Computed values

According to r2SCANh, Pb2Lu5Ta17O54 in #1 has a net magnetic moment μ of 0.0 μ_B/atom. According to DFT-r2SCAN, V2O5 in #40 has a net magnetic moment μ of 0.0 μ_B/atom.